{"formula": "KTaO3", "sg": "Cmmm", "xc": "WC", "remark": "doubtful: it includes the strain energy of another functional's geometry", "energy relative to the Pm-3m structure [meV/atom]": 40.83}
{"formula": "CsAgSeF6", "sg": "P312", "xc": "LAK", "calculated smallest direct gap [eV]": 4.193}